Computed values

When orthorhombic Mg3NiPt2 (Cmmm) is calculated with DFT-r2SCAN, the mean Bader charge on magnesium atoms is 1.60 e, the mean Bader charge on nickel atoms is -0.97 e and the mean Bader charge on platinum atoms is -1.92 e.
We ran DFT-r2SCAN on orthorhombic BaAgAu10 (Pmmm) and found that its mean Bader charge on barium atoms is 1.42 e, its mean Bader charge on silver atoms is 0.33 e and its mean Bader charge on gold atoms is -0.18 e.
When C12H13BrO2 (C2) is calculated with r2SCAN+rVV10, the mean Bader charge on carbon atoms is 0.16 e, the mean Bader charge on hydrogen atoms is 0.04 e, the mean Bader charge on oxygen atoms is -1.20 e and the mean Bader charge on bromine atoms is -0.10 e.
We ran DFT-r2SCAN on rhombohedral Mn3Cr3Se8 (R-3m) and found that its mean Bader charge on manganese atoms is 1.17 e, its mean Bader charge on chromium atoms is 1.28 e and its mean Bader charge on selenium atoms is -0.92 e.
We ran DFT-r2SCAN on orthorhombic Ca2Ir5Si4 (Fmmm) and found that its mean Bader charge on calcium atoms is 1.47 e, its mean Bader charge on iridium atoms is -1.55 e and its mean Bader charge on silicon atoms is 1.20 e.
We ran r2SCAN+rVV10 on orthorhombic Ba2In5P5 (Pnma) and found that its mean Bader charge on barium atoms is 1.39 e, its mean Bader charge on indium atoms is 0.68 e and its mean Bader charge on phosphorus atoms is -1.23 e.
We ran DFT-r2SCAN on tetragonal Sc2Mg8Ag (P4/mmm) and found that its mean Bader charge on scandium atoms is 0.96 e, its mean Bader charge on magnesium atoms is 0.23 e and its mean Bader charge on silver atoms is -3.80 e.
When monoclinic Ba5LaS6 (C2/m) is calculated with r2SCAN+rVV10, the mean Bader charge on barium atoms is 1.40 e, the mean Bader charge on lanthanum atoms is 1.86 e and the mean Bader charge on sulfur atoms is -1.47 e.
When V3GeN (Cmcm) is calculated with DFT-r2SCAN, the mean Bader charge on vanadium atoms is 1.03 e, the mean Bader charge on germanium atoms is -1.31 e and the mean Bader charge on nitrogen atoms is -1.76 e.
We ran DFT-r2SCAN on tetragonal CaPtCuSi2 (I-4m2) and found that its mean Bader charge on calcium atoms is 1.41 e, its mean Bader charge on platinum atoms is -1.61 e, its mean Bader charge on copper atoms is -0.12 e and its mean Bader charge on silicon atoms is 0.16 e.
We ran DFT-r2SCAN on orthorhombic Sc12Cu5In (Immm) and found that its mean Bader charge on scandium atoms is 1.12 e, its mean Bader charge on copper atoms is -2.14 e and its mean Bader charge on indium atoms is -2.70 e.
When rhombohedral La3Co7Pt2 (R-3m) is calculated with DFT-r2SCAN, the mean Bader charge on lanthanum atoms is 1.25 e, the mean Bader charge on cobalt atoms is -0.27 e and the mean Bader charge on platinum atoms is -0.92 e.
We ran DFT-r2SCAN on hexagonal Ag3Au3Zn10 (P-62m) and found that its mean Bader charge on silver atoms is -0.32 e, its mean Bader charge on gold atoms is -0.92 e and its mean Bader charge on zinc atoms is 0.37 e.
When Sc3Ni8Ga4 (Fm-3m) is calculated with DFT-r2SCAN, the mean Bader charge on scandium atoms is 1.56 e, the mean Bader charge on nickel atoms is -0.50 e and the mean Bader charge on gallium atoms is -0.18 e.
We ran DFT-r2SCAN on monoclinic NaZnInF4 (P21/m) and found that its mean Bader charge on sodium atoms is 0.91 e, its mean Bader charge on zinc atoms is 1.05 e, its mean Bader charge on indium atoms is 1.22 e and its mean Bader charge on fluorine atoms is -0.80 e.
We ran DFT-r2SCAN on tetragonal TiNi4Al3 (P4/mmm) and found that its mean Bader charge on titanium atoms is 1.42 e, its mean Bader charge on nickel atoms is -1.65 e and its mean Bader charge on aluminum atoms is 1.73 e.